Computed values

## KIBr$_{2}$ (P6$_{3}$/mmc, hexagonal)
r²SCAN results
formation energy: -1.17 eV/atom

## RbCsAgAu$_{3}$P$_{2}$ (Cm, monoclinic)
r²SCAN results
mean distance from Au to its 2 nearest neighbours: 2.338 Å
mean distance from Ag to its 2 nearest neighbours: 2.383 Å

## LaTe$_{2}$ (C2/m, monoclinic), uniaxially strained by +1.5% along [100]
PBEsol results
remark: doubtful
mean electronic relative permittivity: 14.25
long-wavelength refractive index (mean over directions): 3.775

## AuGaSSe (P6$_{3}$mc, hexagonal)
rVV10 results
remark: without LO-TO splitting
highest zone-center phonon frequency: 289 cm-1